Task: estimate the r2SCAN+rVV10 result for C12H6N2S3 [No. 2].
Answer: electron effective mass along a direction 5° from [101] 4.7 m_e, electron effective mass along a direction 15° from [10−1] 6.0 m_e and electron effective mass perpendicular to the ac plane 34 m_e